Computed values

According to r2SCAN+rVV10, potassium sulfhydrate in No. 160 has a mean atomic volume of 22 A^3/atom.
At the r2SCAN+rVV10 level, AuSrN in No. 62 shows a total magnetic moment per atom of 0.0 μ_B/atom.
According to r²SCAN, Ba(N3)I in P21/m has an E_form of -0.8 eV atom⁻¹.
According to r²SCAN, LuLiO2 in No. 141 (remark: without LO-TO splitting) has a highest phonon wavenumber at q = 0 (without LO–TO splitting) of 526 cm⁻¹.
According to r2SCAN with spin-orbit coupling, Au3K2RbSb2 in No. 166 has a r2SCAN spin splitting at the valence band maximum of 0.000 meV, a Rashba parameter at the VBM (r2SCAN) of 0.00 eV Å, a conduction-band-edge spin splitting calculated with r²SCAN of 0.000 meV, a Rashba coupling strength αR at the bottom of the conduction band in r2SCAN of 0.00 eV Å and a r2SCAN VBM valley splitting of 0.000 meV.
At the r²SCAN level, Ir7Fe in No. 123 shows a total magnetic moment per atom of 0.0 μ_B/atom.
At the r²SCAN level, Be2CuPd in No. 225 shows a calculated density of 7.47 g cm⁻³, a decomposition energy (negative if stable) of 21 meV/atom, a cohesion energy of 4.22 eV atom⁻¹ and a N(EF) of 0.29 per eV per atom.
According to DD-r2SCANH with spin-orbit coupling, PbS in Cmcm has a calculated band gap Eg of 1.4 eV. In the lab, PbS (phase not stated) shows a band gap of 0.41 eV (direct, bulk).
According to PET-OMAD, Reuss's bound at 300 K (on a structure that the potential relaxed and DFT didn't), PtNbGe in No. 62 has a MLFF Reuss bound on the bulk modulus at T = 300 K of 175 GPa.
According to r²SCAN, Y3ONSe2 in C2/m has a mean atomic volume of 21 A^3/atom.
According to r²SCAN, HgSiO3 in No. 148 has an ε∞ (r2SCAN) of 5.45.
At the r2SCAN+rVV10 level, CrCsF6 in No. 148 shows a mean atomic volume of 16 A^3/atom.